{"compound": "Mg30ZnSnO32", "space_group": "P4/mmm", "method": "r²SCAN+U", "net moment [μB per atom]": 0.00}
{"compound": "Mg6MnS8", "space_group": "Fm-3m", "method": "r2SCAN", "net moment [μB per atom]": 0.00}
{"compound": "Cu2MgSiTe3S", "space_group": "Cm", "method": "r2SCAN", "net moment [μB per atom]": 0.00}
{"compound": "Ag5Au4Zn2", "space_group": "P-1", "method": "r2SCAN", "net moment [μB per atom]": 0.00}
{"compound": "tsumoite (BiTe)", "method": "r²SCAN+rVV10", "net moment [μB per atom]": 0.00}
{"compound": "MgGa2SnAs4", "space_group": "I-42m", "method": "r²SCAN+rVV10", "net moment [μB per atom]": 0.00}
{"compound": "β-MoFeO4", "method": "r²SCAN+U", "net moment [μB per atom]": 0.00}
{"compound": "La4Te3S", "space_group": "R-3m", "method": "r²SCAN+rVV10", "net moment [μB per atom]": 0.00}
{"compound": "ScSe3", "space_group": "#63", "method": "rev-vdW-DF2", "net moment [μB per atom]": 0.00}
{"compound": "HgMgSe2", "space_group": "#122", "method": "r²SCANh", "net moment [μB per atom]": 0.00}
{"compound": "Hg2AcO", "space_group": "#11", "method": "r2SCAN", "net moment [μB per atom]": 0.00}
{"compound": "CrPSe2S2", "space_group": "#12", "method": "r²SCAN+rVV10", "net moment [μB per atom]": 0.00}